First-principles data

| Compound | Space group | System | Method | Net moment [μB/atom] |
|---|---|---|---|---|
| TbAl2Ge2 | P-3m1 | (11-20) face, 8.4 Å film | DFT (PBEsol) | 1.16 |